r2SCAN meta-GGA gives CNb₂Sn MAX phase (P6₃/mmc, No. 194) a volume of 15.9 Å³/atom.

PET-OMAD-S (machine-learned potential) predicts that SnGe3 (P-4m2) has a volume of 25.6 Å³/atom.